Calculated properties

| Compound | Case | Functional | Remark | Result |
|---|---|---|---|---|
| SiO2 on Si3N4 | Si atom (bonded to 4 O at 1.59 to 1.63 Å; 4.9 Å into the amorphous SiO2 from the interface) in a stack | HSE06 ΔSCF | atoms' shifts narrowly missed their lab check; one small model of the interface; the frozen core made Si's shifts 12% too large in test molecules; includes this model's interface dipole | core-level Si 2p binding-energy shift (relative to the mean line inside the amorphous Si3N4) 1.51 eV |
| the reaction SiFN(CH3)2* → SiN(CH3)2* + F* on Ni-terminated δ-Ni2Si(100) (axes b < a < c) | - | harmonic transition-state theory on RPBE//rev-vdW-DF2 | - | log10 of the forward rate constant in s⁻¹ (200 °C) -1.7; log10 of the forward rate constant in s⁻¹ (300 °C) 0.9; log10 of the forward rate constant in s⁻¹ (400 °C) 2.7; log10 of the backward rate constant in s⁻¹ (300 °C, per site at unit coverages) 5.5 |
| the gas-phase dissociation Se(tBu)Cl → SeCl + tBu | - | r²SCAN-D4//ωB97X-D3(BJ) | not checked against measurements | bond dissociation energy at 0 K 2.28 eV |
| a-InGaZnO (In:Ga:Zn = 1:3:2) | O atom (bonded to 2 In, 1 Ga and 1 Zn; 3.81 Å from the defect) at interstitial H (charge +1; as a hydroxyl; nearest metals Ga at 2.4 Å, In at 2.7 Å, In at 2.7 Å, Ga at 3.0 Å and Zn at 3.3 Å) | HSE06 on r²SCAN geometries | such values missed their lab check; a learned potential made the glass | quadrupole coupling C_Q of ¹⁷O -3.18 MHz |
| dehydrated amorphous SiO2 surface exposing strained silicon atoms and bearing 1.4 free OH groups per square nanometer | C atom (bonded to H and 2 C; C-C 1.37 to 1.41 Å) of intact adsorbed pyrrole, adsorbed at an areal density of 0.69/nm² | r²SCAN ΔSCF on r²SCAN+rVV10 geometries | not checked against measurements; one small patch, and a learned potential made the glass; the surface is metastable, as it has a lower form | core-level C 1s binding-energy shift (relative to C bonded to H and 2 C in gaseous pyrrole) 1.51 eV; initial-state part of the C 1s shift (relative to C bonded to H and 2 C in gaseous pyrrole) 2.36 eV; final-state (screening) part of the C 1s shift (relative to C bonded to H and 2 C in gaseous pyrrole) -0.85 eV |
| reaction CH3* → CH2* + H* on Al/Ni-terminated NiAl(110) precovered with 8.5 CH3 per nm² | A = 0.94 nm² | RPBE//rev-vdW-DF2 | the layer rearranges into a higher form than its reference, and a lower one may exist | activation barrier from the adsorbed reactant 0.96 eV; reverse activation barrier from the separately adsorbed products 0.63 eV; energy of the transition state less that on the clean surface, both relative to the gas 1.16 eV |
| dipolar dissociation (DD) channel e⁻ + C2H6 → H⁻ + [C2H5]⁺ + e⁻ (gas phase) | parent molecule: ethane | B2GP-PLYP-D3(BJ)//ωB97X-D3(BJ) | not checked against measurements | thermochemical threshold energy at 0 K 11.77 eV |
| Si0.5Ge0.5(100)-(2×1), one H on each dimer atom, with 4.9 H nm⁻² subsequently substituted by Br | removal of one surface atom as GeBr(g), cell area 1.23 nm² | RPBE//r²SCAN+rVV10 | not checked against measurements; an upper bound; one random arrangement of the alloy | removal energy (at the easiest site found, with any ligands taken from the surface) 3.68 eV |
| cyclo[CH(SiCl3)CHCHCHCH](a) → cyclo[CH(SiCl2)CHCHCHCH](a) + Cl(a) step on a CoSi2(111) slab with Si termination | - | harmonic transition-state theory on RPBE//rev-vdW-DF2 | - | log10 of the backward rate constant in s⁻¹ (300 °C, per site at unit coverages) 3.5; log10 of the reaction probability per collision from the gas (300 °C) -20.0 |
| gas-phase reaction MoCl(NH2)4 → MoCl(NH2)3 + NH2 | - | CCSD(T)//PBE0-D3(BJ) | not checked against measurements; a ground state's spin is unsure | bond dissociation enthalpy at 298 K 268.6 kJ/mol |
| HfO2(-111) (monoclinic, hydroxylated, terminal OH 2.3/nm², bridging OH 2.3/nm²) | band of the skeletal bend at Hf bonded to F and six O (mixed with the skeletal bend at W bonded to five F and two O; the 2nd highest in wavenumber of 4 such; one mode per cell) at the reacting site after the step O-H* + WF6 → O-WF5* + HF, simulation cell of 1.3 nm² | r²SCAN+rVV10 | such values missed their lab check in r2SCAN+rVV10; the product may have lower forms | harmonic wavenumber 571 cm-1; harmonic wavenumber with D in place of H 571 cm-1 |
| gas-phase dissociative electron attachment e⁻ + iPr-fmd → (CH3)2CHNCH⁻ + NiPr | parent molecule: the neutral radical of the N,N'-diisopropylformamidinato ligand | ωB97M-V//ωB97X-D3(BJ) | not checked against measurements | thermochemical threshold energy at 0 K 2.99 eV |
| germanium dangling bond with two Si back-bonds and one Ge back-bond near the SiO2/Si0.25Ge0.75(001) interface, Si0.25Ge0.75 relaxed | Si0.25Ge0.75 side of interface 1, d = 1.4 Å | TASK | one site in one model; one charge is only metastable; the same calculation in HSE06 failed its lab check on Si and SiC | transition level above valence band of Si0.25Ge0.75 (+1/0) -0.32 eV |
| pseudomorphic V on Nb(110) | - | rev-vdW-DF2 | the same calculation in r2SCAN+rVV10 missed its lab check on wetting | energy per atom to add monolayer 1 from the unstrained bulk metal (negative if it wets) 0.37 eV; energy per atom to add monolayer 2 from the unstrained bulk metal -0.04 eV; energy per atom to add monolayer 3 from the unstrained bulk metal 0.11 eV; change in surface energy from the first monolayer, against the bulk metal 0.77 J/m²; energy per atom to bury the first monolayer under the substrate's top layer -0.25 eV |
| bare Cu(100) | etch step CH3Cl(g) → CH3 (on 2 Cu) + Cl (on 4 Cu) (CH3Cl breaking its C-Cl bond), 1.01 nm² cell | RPBE//r²SCAN+rVV10 | not checked against measurements | adsorption energy before reaction (negative if bound) 0.19 eV; reaction energy (from the separated reactants to the product) -0.53 eV |
| gaseous MnCp(OH) | name: (cyclopentadienyl)(hydroxo)manganese | ωB97M-V//ωB97X-D3(BJ) | spin-contaminated | change in the cation's energy on relaxing from the neutral's geometry -0.27 eV |
| bare Pt(111) | reaction MoO2Cl2 → MoO2Cl* + Cl* at a full inhibitor layer of acetylacetone (enol) (bound by Hacac → C5H7O2* + ½ H2; 2.4 per nm²), 1.67 nm² cell, gas at 10 Pa | transition-state theory on rev-vdW-DF2//r²SCAN+rVV10 | not checked against measurements; a higher saddle may lie on the way; an unconfirmed saddle; the inhibitors move aside, over an unknown barrier; with estimated vibrations | Arrhenius activation energy of the reaction from the adsorbed state (400 °C) 0.53 eV; log10 of the rate constant of the reaction from the adsorbed state in s⁻¹ (400 °C) 9.2; log10 of the reverse rate constant in s⁻¹ (400 °C) 9.2; log10 of the forward rate per site in s⁻¹, ignoring the reverse reaction (400 °C) 0.0 |
| the gas-phase dissociative ionization e⁻ + W(CO)(N2) → W(N2)⁺ + CO + 2 e⁻ | - | CCSD(T)//ωB97X-D3(BJ) | not checked against measurements; a ground state's spin is unsure | thermochemical threshold energy at 0 K 8.21 eV |
| gaseous Hf(OMe)3 | name: trimethoxohafnium | binary-encounter-Bethe (BEB) theory on Hartree-Fock orbitals with an ωB97M-V threshold | not checked against measurements; Hartree-Fock's electronic state may differ from DFT's | total electron-impact ionization cross section at 50 eV 15.9 Å²; total electron-impact ionization cross section at 70 eV 17.2 Å²; total electron-impact ionization cross section at 100 eV 17.1 Å²; total electron-impact ionization cross section at 200 eV 14.0 Å²; total electron-impact ionization cross section at 500 eV 8.46 Å²; total electron-impact ionization cross section at 1000 eV 5.18 Å² |
| low-density amorphous InGaZnO4 (5.24 g/cm³) | O atom (of a hydroxyl; neighbours Ga at 2.00 Å (which has 5 O), In at 2.16 Å (5 O); H at 0.974 Å; 0.97 Å from the defect) at interstitial H (charge -1; as a hydroxyl; nearest metals Ga at 2.5 Å, Ga at 2.7 Å, In at 2.7 Å, Ga at 3.3 Å and Zn at 3.3 Å) | LAK ΔSCF on r²SCAN geometries | a learned potential made the glass; metals trap two of the electrons, and in HSE06 such forms are almost never as stable as charge +1; includes a lasting rearrangement of the glass; without the cell's charged background, about 0.2 eV higher per unit of positive charge | core-level O 1s binding-energy shift (relative to its element's mean in the defect-free film) 0.56 eV |
| gas-phase dissociative ionization e⁻ + SiF3(NMe2) → SiF2(NMe2) + F⁺ + 2 e⁻ | - | B2GP-PLYP-D3(BJ)//ωB97X-D3(BJ) | not checked against measurements | thermochemical threshold energy at 0 K 24.28 eV |
| InP:Mg (F-43m, N_Mg = 6.1×10²⁰ cm⁻³, 3.12% of In sites) | periodically arranged neutral impurities, cell dimensions from r2SCAN+rVV10 for the undoped crystal, no spin-orbit interaction | r2SCAN meta-GGA | the same calculation in HSE06 missed its lab check | rise of the absorption edge (undoped host with as many holes in rigid bands) 0.324 eV; optical effective mass (undoped host with as many holes in rigid bands) 0.512 m_e; unscreened plasma energy (undoped host with as many holes in rigid bands) 1.28 eV |
| gaseous Zn(OAc)2⁻ | doublet, anion of: bis(acetato)zinc | ωB97X-D3(BJ) | - | shortest Zn-O distance (center to ligand) 2.058 Å; longest Zn-O distance (center to ligand) 2.513 Å; smallest O-Zn-O angle 57 degrees; largest O-Zn-O angle 137 degrees |
| loss of one H atom from adsorbed CHNCH to the Ir(111) surface, leaving CHNC* and H* | - | RPBE//rev-vdW-DF2 | not checked against measurements | reaction energy (each species adsorbed separately) 0.07 eV |